Calculated properties

compound & symmetry & case & theory & result \\
\hline
Sc₃IrGa₅ & No. 157 & neutral missing Ga atom (v_Ga) (12-fold site), supercell size: 27 atoms & DFT-LDA & density of states within about 0.4 eV of the Fermi level 0.474 states/eV per atom \\
Co₂PtNi(100) surface & No. 139 & 7.2 Å thick film & r2SCAN meta-GGA & mean distance to the nearest neighbour 2.495 Å; distance between the film's outermost nuclei 5.475 Å; shortest distance between two atoms 2.478 Å \\